ZnGa2GeN4 (space group I-42m) by r2SCAN => hole polaron mass 1.3 m_e
monoclinic AgAsO3 (space group No. 12) by r2SCAN => hole polaron mass 4.2 m_e
CaUO4 (space group R-3m) by r2SCAN => hole polaron mass 4.0 m_e
tetragonal CdIn4I6 (space group No. 128) by r2SCAN+rVV10 and r2SCAN => hole polaron mass 1.3 m_e
SrZrWO6 (space group P-31c) by r2SCAN => hole polaron mass 15 m_e
monoclinic BaCaPtO3 (space group No. 12) by r2SCAN => hole polaron mass 6.2 m_e
hexagonal WMoTe3Se (space group No. 187) by r2SCAN+rVV10 and r2SCAN => hole polaron mass 0.78 m_e
Ca3Ga2P4 (space group Pnnm) by r2SCAN => hole polaron mass 0.52 m_e